Computed values

crystal & space group & case & functional & remark & result & lab value \\
\hline
AgZnInSe3 & Cm & Br on Se's site & a hydrogen-like model (on r²SCAN+rVV10's band mass) & a hydrogen-like estimate & deepest defect level measured from the nearest band edge 0.01 eV; dopant donor ionisation energy from the conduction-band edge 0.01 eV & - \\
BiW2O7 & P2/c & - & r²SCAN & - & ρ_calc 8.61 g/cc; energy above the convex hull of competing phases 39 meV per atom; crystal binding energy relative to isolated atoms 5.87 eV per atom; DOS at the Fermi level 0.25 per eV per atom & - \\
TiGeSi(010) slab & Cmcm, no. 63 & slab: large & r²SCAN & - & H adsorption energy (r2SCAN) -0.01 eV; Cl adsorption energy (r2SCAN) -0.90 eV; E_ads(H) − E_ads(Cl) (r2SCAN) 0.89 eV & - \\
Zr2CO & P63/mmc, no. 194 & - & r²SCAN & - & E_f -1.92 eV per atom & - \\
O3-lithium cobalt oxide & - & - & HSE & - & computed minimum direct band gap 4.32 eV & - \\
Hf2SnGeO8 & I-42m & - & HSE & - & computed electronic band gap 4.25 eV & - \\
BeSiAs2 & P-4m2, no. 115 & H_i defect & r²SCAN+rVV10, against HSE06's band edges & - & deepest defect level measured from the nearest band edge 0.53 eV; donor ionization energy 0.53 eV; defect acceptor level above the valence band edge 0.76 eV; E_f(H_i⁺, EF = E_VBM) 1.35 eV & - \\
Mg3In4Se9 & C2, no. 5 & - & HSE & - & computed minimum direct band gap 2.19 eV & - \\
Ba3In3Ge2TaO14 & P3, no. 143 & - & HSE & - & net magnetization 0.00 μB per atom & - \\
Zr7Sn15TaTcO48 & P1 & (1-11) surface & r²SCAN & - & surface energy per unit area 1.16 J/m^2 & - \\
CaPb2MgO6 & R-3, no. 148 & - & r²SCAN & - & shear modulus G 53 GPa; Young's modulus 139 GPa & - \\
InNbO4 & P2/c & - & HSE & - & computed minimum direct band gap 4.96 eV; computed Eg (with SOC) 4.84 eV & - \\
RaZn2As2 & I4/mmm, no. 139 & - & r²SCAN+rVV10 & - & E_f -0.78 eV per atom & - \\
Sr16AuZr7O30(O2) & P1, no. 1 & - & r²SCAN0 & the magnetic order is undecided & net magnetization 0.02 μB per atom & - \\
Pt14CuGe & R3m, no. 160 & - & GGA-PBEsol & - & net magnetization 0.00 μB per atom & - \\
YbIr2Ge2 & P4/nmm & (100) surface & r²SCAN & - & surface energy per unit area 1.43 J/m^2 & - \\
BaThPt4 & F-43m, no. 216 & - & r²SCAN & - & cell volume per atom 20.3 Å3/atom & - \\
HfAsSe & P4/nmm, no. 129 & - & a learned potential, on slabs that it relaxed and DFT didn't & - & area-weighted surface energy of the Wulff shape (MLIP-relaxed slabs, no DFT relaxation) 0.74 J/m^2; Wulff area fraction of the main facet family from slabs relaxed with a machine-learning potential but not with DFT 45 %; flatness of the equilibrium crystal shape from slabs relaxed with a machine-learning potential rather than DFT 1.01; elongation of the equilibrium crystal shape from slabs relaxed with a machine-learned potential rather than DFT 1; Wulff shape sphericity (MLIP-relaxed slabs, no DFT relaxation) 0.93 & - \\
Sr5Nb2O10 & P21, no. 4 & - & r²SCAN+rVV10 & - & shear modulus G 38 GPa; Young's modulus 99 GPa & - \\
BaThSbS & P4/nmm & - & DFT-LDA & - & bulk modulus 69 GPa & - \\
BiGeSe2I & P63mc & - & r²SCAN+D4 & - & E_f -0.34 eV per atom & - \\
Zn3BeS4 & P-43m, no. 215 & - & r²SCAN+rVV10 & - & E_f -1.02 eV per atom & - \\
Ta2FeCo3Al2 & Pn-3m, no. 224 & - & r²SCAN & - & net magnetization 0.38 μB per atom & - \\
Sb2O3 & P21/m & - & r²SCAN & - & E_f -1.37 eV per atom & Sb4O6 (cubic, Fd-3m): formation enthalpy -1440 kJ/mol (single crystal, 298 K) \\